Calculated properties

r2SCAN+rVV10 predicts that As at the Co position (As$_\text{Co}$) in L12 VCo$_3$ (1 in 24) has a substitutional energy of -0.5 eV. DFT (LDA) predicts that Bi at the Zn position (BiZn) in cubic spinel zinc gallate (1 in 4) (remark: doubtful: it includes the strain energy of another functional's geometry) has a substitutional energy of 4.5 eV.